Simulation summary

Bi3Ba (Pm-3m), (221) face by r2SCAN+rVV10 => surface formation energy 0.5 J m-2
InHf4N3 (R3m) by r²SCAN => D_calc 12.78 g/cm³, formation energy ΔEcp relative to the most competing phases 25 meV per atom, cohesive energy of the solid 6.78 eV per atom, density of states at the Fermi level 0.24 per eV per atom
anti-PbCl2-type Cs2Se by HSE06+D3 => computed min. direct gap 3.05 eV, D_calc 4.64 g/cm³, formation energy ΔEcp relative to the most competing phases -173 meV per atom [experiment: Cs2Se (phase not stated): density = 4.39 g/cm³ (pycnometric)]
Ruddlesden–Popper Sr3Ti2O7 (I4/mmm), temperature: 600 by Boltzmann equation in PET-MAD, on a structure that the potential relaxed and DFT didn't => MLIP-BTE average phonon linewidth normalized by frequency at 600 K 10.68 %
Sn5Ca3 (Cmcm) by r²SCAN => D_calc 5.23 g/cm³, formation energy ΔEcp relative to the most competing phases 47 meV per atom, cohesive energy of the solid 3.37 eV per atom, density of states at the Fermi level 0.36 per eV per atom
La2FeGaO6 (P21/c) by r2SCAN+U => computed Eg 2.4 eV
PtSrGe2 (Immm) by r²SCAN => vF (rms) 5.19 10⁵ m/s, plasma energy along the a direction 4.45 eV, b-axis plasma frequency 2.29 eV, c-axis plasma frequency 3.10 eV
GaNi2Mg2 (C2/c) by r²SCAN => D_calc 5.21 g/cm³, formation energy ΔEcp relative to the most competing phases 52 meV per atom, cohesive energy of the solid 3.38 eV per atom, density of states at the Fermi level 0.33 per eV per atom
A15 Mo3Sn (Pm-3n) by PBEsol => D_calc 10.41 g/cm³, formation energy ΔEcp relative to the most competing phases 33 meV per atom, density of states at the Fermi level 0.57 per eV per atom
FeMn3Ge2 (Amm2) by r²SCAN => maximum on-site magnetic moment 3.61 Bohr magnetons, saturation magnetization 0.00 T, modulus of the electron spin polarization P(EF) 0.00 %, energy gain of the FM state over the most stable alternative spin configuration -30 meV per magnetic atom
Cd2Na (P6/mmm), (10-12) face by r2SCAN+rVV10 => work function Φ 3.2 eV
stannite HgCu2GeTe4 (I-42m) by r²SCAN (remark: without scattering by electrons) => r2SCAN phonon thermal conductivity in the a direction at 300 K from Boltzmann transport theory 2.75 W/(m K), κ_lat,b (300 K, BTE, r2SCAN) 2.75 W/(m K), c-axis lattice thermal conductivity at 300 K from the Boltzmann transport equation with r2SCAN 2.21 W/(m K), average lattice thermal conductivity κL at 300 K without isotope scattering (Boltzmann transport equation, r2SCAN) 2.59 W/(m K), lattice contribution to the thermal conductivity at 300 K, maximized over direction (Boltzmann equation, r2SCAN functional) 2.75 W/(m K)
GaZr3C2 (P6_3/mmc), temperature: 1600 by PET-MAD corrected by r2SCAN, by classical dynamics => mean CLTE, 300 K to 1600 K (MD, DFT-corrected potential) 8.6 ppm/K
Y2Ni12P7 (P-6) by r²SCAN => E_form -0.8 eV per atom
Ru5Sc2B4 (Pbam) by r2SCAN, with independent particles => optical constant k of the film at 365 nm 2.92, optical constant n of the film at a wavelength of 365 nm 3.49
Co4Tc3Ge (I4/mmm), (114) face by r²SCAN => surface formation energy 2.1 J m-2